Calculated properties

W2C (P-31m), interstitial N, most stable site, N takes a site of C and pushes that atom out, N next to 6 W, host C displaced off the lattice sites by r2SCAN -> vibrational energy ħω of N in the fixed host (lowest of three modes) 56 meV, vibrational energy ħω of N in the fixed host (middle of three modes) 67 meV, vibrational energy ħω of N in the fixed host (highest of three modes) 74 meV